thermal ALD of Ir on Ir(111) using Ir(CH₂CHCH₂)(CO)₃ and O₃, doses: 10 Pa for 2 s then 100 Pa for 10 s, with 5 s purges by a mean-field microkinetic model on rev-vdW-DF2 (worse than guessing on published processes) (remark: this model missed its lab check; the model has no sink for the precursor's carbon, so any that stays limits growth; no sign that the precursor is stable; saturation is unsure, as dense layers rebuild the surface; rests on which adsorbates are assumed to crowd each other; the precursor may go on decomposing, so the real window may end far lower; the film may be impure; the window has gaps; near this end, growth that counts as self-limited may still rise with the dose) => highest temperature of the ALD window (scanned from 50 to 400 °C) 250 °C